Relaxed structures from a DFT study of an ordered monolayer of the thiol C7H8S (R-SH → RS* + H*, R = benzyl, H* on a surface anion) on bare monoclinic WO3(001)

They can include metastable forms, forms that only their symmetry keeps from distorting, and reference structures, such as a clean host or a free molecule. Many lattices were held, and may come from another functional. Learned potentials proposed many of the starting structures, and made any amorphous part.

A slab (14 C, 16 H, 48 O, 2 S and 16 W atoms), relaxed in rev-vdW-DF2 with the first 32 atoms held:
96
Lattice="5.1873 5.2081 0 -5.2289 5.2081 0 0 0 42" pbc="T T F"
O -1.098 1.441 1.007
O -0.805 6.32 1
O -2.29 4.812 2.746
O 2.88 4.854 2.699
W -1.08 6.256 2.661
W 4.048 6.331 2.661
O -4.856 5.127 2.781
O -2.564 7.489 2.782
O 0.109 2.528 3.24
O 0.368 5.108 3.168
O 2.628 7.508 3.171
O 0.051 7.768 3.194
W 1.564 3.659 3.407
W -3.744 3.763 3.408
O 4.067 5.947 4.964
O -1.424 6.228 4.975
O 1.916 3.687 5.095
O -3.694 4.072 5.104
W -1.072 1.102 6.664
O 0.459 2.131 6.727
O -2.209 2.538 6.728
O 0.05 4.708 6.725
W -1.014 6.202 6.665
O 0.395 7.387 6.666
O 2.626 5.152 7.223
O -2.19 7.699 7.233
O -0.018 9.959 7.222
W 1.601 3.622 7.293
W -3.709 3.694 7.293
O -2.533 5.107 7.284
O -0.984 1.367 8.868
O -0.675 6.237 8.857
O 1.198 3.589 9.011
O 1.515 8.458 9
O 3.125 4.651 10.561
O -4.623 5.126 10.648
W -1.034 6.204 10.594
W 4.234 6.15 10.59
O -2.565 7.265 10.631
O -2.032 4.614 10.656
O 0.545 5.162 11.125
O 2.677 7.223 11.119
O 0.023 7.753 11.113
O 0.08 2.493 11.199
W 1.575 3.607 11.168
W 1.612 8.751 11.173
O 4.244 5.77 12.765
O -1.337 6.158 12.779
O 1.987 3.582 12.887
O -3.516 3.872 12.908
W 4.332 6.038 14.513
W -0.977 6.172 14.513
O 0.663 1.937 14.611
O -1.925 2.434 14.64
O 0.103 4.589 14.615
O 0.599 7.184 14.552
O 2.733 5.1 15.029
O 0.112 9.75 15.04
W -3.45 3.466 15.103
W 1.634 3.552 15.093
O -2.447 5.066 15.102
O -1.987 7.678 15.054
O 1.341 3.513 16.81
O 1.738 8.349 16.815
S -0.769 1.22 17.29
S -0.534 6.176 17.292
H 3.58 4.166 17.406
H -0.206 4.861 17.413
H 3.116 6.801 17.422
H -2.826 5.445 17.457
C 4.262 4.749 18.039
H 0.043 9.526 17.965
C -2.194 6.078 18.095
H -2.582 7.107 18.067
H -1.993 3.485 18.861
H 1.699 4.941 18.909
C 3.786 4.83 19.46
C -2.091 5.548 19.496
C -1.987 4.166 19.716
C 2.414 4.934 19.735
H -4.649 4.716 20.323
H -2.189 7.493 20.439
C 4.696 4.802 20.526
C -2.105 6.415 20.597
C -1.904 3.654 21.011
C 1.955 5.006 21.051
H -1.83 2.574 21.164
H 0.883 5.08 21.249
C 4.238 4.87 21.844
C -2.028 5.904 21.895
C -1.927 4.526 22.105
C 2.87 4.972 22.109
H -2.049 6.59 22.745
H -0.27 10.047 22.664
H -1.867 4.128 23.121
H 2.514 5.024 23.141

A slab (14 C, 16 H, 48 O, 2 S and 16 W atoms), relaxed in rev-vdW-DF2 with the first 32 atoms held:
96
Lattice="5.1873 5.2081 0 -5.2289 5.2081 0 0 0 42" pbc="T T F"
O -1.098 1.441 1.007
O -0.805 6.32 1
O -2.29 4.812 2.746
O 2.88 4.854 2.699
W -1.08 6.256 2.661
W 4.048 6.331 2.661
O -4.856 5.127 2.781
O -2.564 7.489 2.782
O 0.109 2.528 3.24
O 0.368 5.108 3.168
O 2.628 7.508 3.171
O 0.051 7.768 3.194
W 1.564 3.659 3.407
W -3.744 3.763 3.408
O 4.067 5.947 4.964
O -1.424 6.228 4.975
O 1.916 3.687 5.095
O -3.694 4.072 5.104
W -1.072 1.102 6.664
O 0.459 2.131 6.727
O -2.209 2.538 6.728
O 0.05 4.708 6.725
W -1.014 6.202 6.665
O 0.395 7.387 6.666
O 2.626 5.152 7.223
O -2.19 7.699 7.233
O -0.018 9.959 7.222
W 1.601 3.622 7.293
W -3.709 3.694 7.293
O -2.533 5.107 7.284
O -0.984 1.367 8.868
O -0.675 6.237 8.857
O 1.226 3.564 9.016
O 1.507 8.463 9.002
W -0.961 0.961 10.595
O -2.023 4.605 10.642
O 3.153 4.645 10.579
W -0.99 6.163 10.599
O -4.617 5.14 10.664
O -2.537 7.247 10.717
O 0.589 5.16 11.054
O 2.678 7.231 11.112
O 0.029 7.749 11.129
O 0.089 2.504 11.197
W 1.612 3.58 11.178
W 1.597 8.767 11.177
O 4.247 5.81 12.78
O -1.201 6.014 12.79
O 1.94 3.641 12.911
O -3.512 3.886 12.912
W -0.862 0.919 14.52
W -0.898 6.129 14.528
O 0.694 1.957 14.636
O -1.918 2.478 14.646
O 0.65 7.179 14.569
O 0.146 4.574 14.847
O -1.912 7.691 14.896
W -3.487 3.533 15.124
W 1.739 3.535 15.144
O -2.423 5.091 15.121
O 2.766 5.117 15.063
O 0.115 9.792 15.063
O 1.721 8.382 16.827
O 1.634 3.333 16.87
S -0.847 1.364 17.294
S -0.781 6.505 17.335
H 2.993 6.691 17.408
H -2.113 6.76 17.409
H -1.358 4.17 17.593
H 4.037 4.182 17.56
H 0.244 4.586 18.243
C -0.814 4.892 18.213
C 4.505 4.965 18.17
H 0.362 9.986 18.197
H 2.395 3.557 19.133
H -2.892 3.473 19.206
C 3.903 5.046 19.546
C -1.415 5.001 19.588
C -2.491 4.175 19.942
C 2.802 4.246 19.878
H 0.093 1.351 20.252
H -0.065 6.55 20.268
C -0.904 5.9 20.536
C 4.42 5.93 20.505
C 2.224 4.33 21.148
C -3.045 4.245 21.223
H 1.362 3.705 21.394
H 1.3 8.807 21.485
C -1.462 5.974 21.812
C 3.841 6.017 21.769
C 2.739 5.218 22.094
C -2.534 5.146 22.159
H -0.941 1.508 22.505
H -1.061 6.685 22.538
H 2.281 5.292 23.083
H -2.975 5.207 23.157

A slab (14 C, 16 H, 48 O, 2 S and 16 W atoms), relaxed in rev-vdW-DF2 with the first 32 atoms held:
96
Lattice="5.1873 5.2081 0 -5.2289 5.2081 0 0 0 42" pbc="T T F"
O -1.098 1.441 1.007
O -0.805 6.32 1
O -2.29 4.812 2.746
O 2.88 4.854 2.699
W -1.08 6.256 2.661
W 4.048 6.331 2.661
O -4.856 5.127 2.781
O -2.564 7.489 2.782
O 0.109 2.528 3.24
O 0.368 5.108 3.168
O 2.628 7.508 3.171
O 0.051 7.768 3.194
W 1.564 3.659 3.407
W -3.744 3.763 3.408
O 4.067 5.947 4.964
O -1.424 6.228 4.975
O 1.916 3.687 5.095
O -3.694 4.072 5.104
W -1.072 1.102 6.664
O 0.459 2.131 6.727
O -2.209 2.538 6.728
O 0.05 4.708 6.725
W -1.014 6.202 6.665
O 0.395 7.387 6.666
O 2.626 5.152 7.223
O -2.19 7.699 7.233
O -0.018 9.959 7.222
W 1.601 3.622 7.293
W -3.709 3.694 7.293
O -2.533 5.107 7.284
O -0.984 1.367 8.868
O -0.675 6.237 8.857
O 1.198 3.585 9.011
O 1.51 8.463 9.002
O 3.127 4.651 10.555
W -1.031 6.194 10.594
W 4.227 6.154 10.591
O -2.562 7.26 10.635
O -2.035 4.611 10.657
O -4.627 5.128 10.662
O 0.549 5.16 11.116
O 2.672 7.225 11.114
O 0.02 7.751 11.117
O 0.08 2.493 11.202
W 1.58 3.601 11.165
W 1.603 8.753 11.177
O 4.225 5.781 12.769
O -1.325 6.136 12.779
O 1.997 3.587 12.88
O -3.52 3.862 12.917
W -0.964 6.145 14.512
W 4.324 6.056 14.515
O 0.664 1.934 14.601
O 0.109 4.57 14.616
O 0.603 7.172 14.569
O -1.935 2.441 14.661
O 2.736 5.101 15.044
O -1.976 7.664 15.026
O 0.105 9.754 15.04
W -3.47 3.472 15.112
W 1.659 3.539 15.099
O -2.445 5.058 15.122
O 1.394 3.466 16.81
O 1.69 8.349 16.831
S -0.765 1.274 17.292
S -0.531 5.998 17.279
H 3.598 4.214 17.417
H 3.123 6.866 17.413
H -2.814 5.453 17.491
H -0.068 7.243 17.553
H -2.556 7.139 18.008
H 0.038 9.613 18.044
C 4.247 4.818 18.066
C -2.18 6.112 18.104
H 1.643 4.935 18.831
H -1.9 3.559 18.979
C 3.713 4.92 19.465
C -2.119 5.638 19.527
C 2.328 4.987 19.682
C -1.979 4.27 19.806
H -4.753 4.895 20.405
H -2.331 7.613 20.386
C 4.582 4.95 20.564
C -2.216 6.545 20.59
C 1.819 5.085 20.978
C -1.947 3.811 21.122
H 0.738 5.13 21.134
H -1.845 2.742 21.322
C 4.072 5.039 21.861
C -2.183 6.087 21.911
C 2.692 5.109 22.07
C -2.051 4.723 22.179
H 4.76 5.052 22.71
H -2.265 6.806 22.73
H 2.294 5.179 23.086
H -2.028 4.366 23.211

A slab (7 C, 8 H, 48 O, 1 S and 16 W atoms), relaxed in rev-vdW-DF2 with the first 32 atoms held:
80
Lattice="5.1873 5.2081 0 -5.2289 5.2081 0 0 0 42" pbc="T T F"
O -1.098 1.441 1.007
O -0.805 6.32 1
O -2.29 4.812 2.746
O 2.88 4.854 2.699
W -1.08 6.256 2.661
W 4.048 6.331 2.661
O -4.856 5.127 2.781
O -2.564 7.489 2.782
O 0.109 2.528 3.24
O 0.368 5.108 3.168
O 2.628 7.508 3.171
O 0.051 7.768 3.194
W 1.564 3.659 3.407
W -3.744 3.763 3.408
O 4.067 5.947 4.964
O -1.424 6.228 4.975
O 1.916 3.687 5.095
O -3.694 4.072 5.104
W -1.072 1.102 6.664
O 0.459 2.131 6.727
O -2.209 2.538 6.728
O 0.05 4.708 6.725
W -1.014 6.202 6.665
O 0.395 7.387 6.666
O 2.626 5.152 7.223
O -2.19 7.699 7.233
O -0.018 9.959 7.222
W 1.601 3.622 7.293
W -3.709 3.694 7.293
O -2.533 5.107 7.284
O -0.984 1.367 8.868
O -0.675 6.237 8.857
O 1.193 3.575 9.012
O 1.522 8.461 9.002
O 3.111 4.645 10.539
O -4.631 5.117 10.648
W 4.22 6.133 10.577
W -1.012 6.207 10.598
O -2.554 7.261 10.643
O -2.027 4.62 10.667
O 0.546 5.146 11.127
O 2.689 7.225 11.132
O 0.039 7.747 11.119
O 0.083 2.464 11.225
W -3.56 3.555 11.188
W 1.57 3.581 11.181
O 4.206 5.675 12.743
O -1.316 6.16 12.801
O 1.996 3.572 12.896
O -3.507 3.892 12.919
W 4.276 6.013 14.458
W -0.929 6.179 14.529
O 0.602 1.929 14.614
O 0.149 4.608 14.617
O 0.59 7.244 14.561
O -1.952 2.377 14.674
W 1.623 3.496 15.14
O 2.767 5.057 15.129
O -2.009 7.635 15.095
O 0.128 9.814 15.119
W -3.451 3.513 15.178
O -2.378 5.041 15.156
O 1.264 3.408 16.829
O 1.76 8.351 16.86
S -0.29 6.044 17.331
H -1.014 4.915 17.529
H 3.209 4.473 17.62
H -2.301 7.339 17.83
H -0.845 1.387 18.231
C 4.094 4.448 18.257
C -1.365 7.148 18.368
C 4.728 5.642 18.608
C -0.665 8.428 18.741
H -1.581 6.545 19.263
C -4.58 5.62 19.455
C 0.442 8.417 19.6
H 1.138 1.348 19.736
C -4.114 4.4 19.955
H 0.824 7.465 19.978
H -3.254 4.376 20.63

A slab (7 C, 8 H, 48 O, 1 S and 16 W atoms), relaxed in rev-vdW-DF2 with the first 32 atoms held:
80
Lattice="5.1873 5.2081 0 -5.2289 5.2081 0 0 0 42" pbc="T T F"
O -1.098 1.441 1.007
O -0.805 6.32 1
O -2.29 4.812 2.746
O 2.88 4.854 2.699
W -1.08 6.256 2.661
W 4.048 6.331 2.661
O -4.856 5.127 2.781
O -2.564 7.489 2.782
O 0.109 2.528 3.24
O 0.368 5.108 3.168
O 2.628 7.508 3.171
O 0.051 7.768 3.194
W 1.564 3.659 3.407
W -3.744 3.763 3.408
O 4.067 5.947 4.964
O -1.424 6.228 4.975
O 1.916 3.687 5.095
O -3.694 4.072 5.104
W -1.072 1.102 6.664
O 0.459 2.131 6.727
O -2.209 2.538 6.728
O 0.05 4.708 6.725
W -1.014 6.202 6.665
O 0.395 7.387 6.666
O 2.626 5.152 7.223
O -2.19 7.699 7.233
O -0.018 9.959 7.222
W 1.601 3.622 7.293
W -3.709 3.694 7.293
O -2.533 5.107 7.284
O -0.984 1.367 8.868
O -0.675 6.237 8.857
O 1.226 3.569 9.017
O 1.491 8.456 9.002
W -0.968 0.971 10.593
O -2.045 4.597 10.609
O 3.137 4.656 10.587
W -1.012 6.141 10.588
O -4.638 5.127 10.665
O -2.537 7.249 10.704
O 0.563 5.144 11.088
O 2.677 7.236 11.116
O 0.097 2.489 11.213
W 1.618 3.581 11.2
O 0.02 7.723 11.16
W 1.569 8.756 11.181
O 4.22 5.795 12.789
O -1.313 5.962 12.771
O 1.976 3.625 12.927
O -3.52 3.902 12.909
W -0.885 0.933 14.512
W -0.951 6.08 14.481
O 0.547 7.195 14.513
O -1.999 2.429 14.644
O 0.634 1.996 14.657
O 0.173 4.613 14.863
O -1.958 7.591 15.02
W 1.642 8.718 15.147
O 0.119 9.841 15.075
W 1.743 3.524 15.229
O -2.386 5.02 15.221
O 2.815 5.085 15.187
O 1.555 8.259 16.805
O 1.564 3.297 16.923
H 2.879 6.6 17.623
S -0.971 1.219 17.718
H -1.29 7.695 18.179
H -3.29 6.209 18.302
C -1.174 6.632 18.408
C -2.294 5.799 18.482
C 0.09 6.096 18.664
H 0.962 6.752 18.66
H -3.029 3.811 18.848
C -2.143 4.442 18.769
C -0.87 3.877 18.922
C 0.242 4.732 18.913
C -0.696 2.402 19.147
H 1.238 4.322 19.091
H 0.33 2.173 19.466
H -1.383 2.029 19.921

A slab (7 C, 8 H, 48 O, 1 S and 16 W atoms), relaxed in rev-vdW-DF2 with the first 32 atoms held:
80
Lattice="5.1873 5.2081 0 -5.2289 5.2081 0 0 0 42" pbc="T T F"
O -1.098 1.441 1.007
O -0.805 6.32 1
O -2.29 4.812 2.746
O 2.88 4.854 2.699
W -1.08 6.256 2.661
W 4.048 6.331 2.661
O -4.856 5.127 2.781
O -2.564 7.489 2.782
O 0.109 2.528 3.24
O 0.368 5.108 3.168
O 2.628 7.508 3.171
O 0.051 7.768 3.194
W 1.564 3.659 3.407
W -3.744 3.763 3.408
O 4.067 5.947 4.964
O -1.424 6.228 4.975
O 1.916 3.687 5.095
O -3.694 4.072 5.104
W -1.072 1.102 6.664
O 0.459 2.131 6.727
O -2.209 2.538 6.728
O 0.05 4.708 6.725
W -1.014 6.202 6.665
O 0.395 7.387 6.666
O 2.626 5.152 7.223
O -2.19 7.699 7.233
O -0.018 9.959 7.222
W 1.601 3.622 7.293
W -3.709 3.694 7.293
O -2.533 5.107 7.284
O -0.984 1.367 8.868
O -0.675 6.237 8.857
O 1.207 3.599 9.014
O 1.503 8.448 9
W -0.939 0.958 10.594
O -2.047 4.605 10.619
O 3.123 4.666 10.594
O -4.629 5.115 10.634
W -1.051 6.18 10.581
O -2.559 7.272 10.633
O 0.528 5.156 11.146
O 2.684 7.23 11.135
O 0.016 7.732 11.145
O 0.09 2.495 11.188
W 1.59 3.619 11.19
W 1.59 8.737 11.177
O 4.302 5.796 12.779
O -1.436 6.083 12.755
O 1.977 3.57 12.91
O -3.525 3.902 12.906
W -0.851 0.897 14.524
W -1.011 6.136 14.453
O 0.515 7.208 14.475
O -1.976 2.427 14.587
O 0.649 1.996 14.698
O 0.124 4.634 14.72
O 2.774 5.086 15.022
O -1.991 7.607 15.134
W 1.682 8.682 15.113
O 0.126 9.807 15.086
W 1.678 3.578 15.196
O -2.395 5.019 15.212
O 1.62 8.179 16.763
O 1.454 3.584 16.906
S -0.95 1.356 17.33
H 2.888 6.494 17.406
H -0.792 9.363 17.442
H -3.597 6.508 17.555
C 4.581 4.968 18.173
C -3.404 5.728 18.295
H -1.296 6.19 18.387
C -4.444 4.916 18.755
C -2.1 5.552 18.767
H 3.82 4.856 18.959
C -1.824 4.562 19.709
C 1.022 9.154 19.728
H -0.803 4.41 20.064
H 0.215 8.517 20.103
C -2.866 3.77 20.2
H -2.662 3.004 20.952
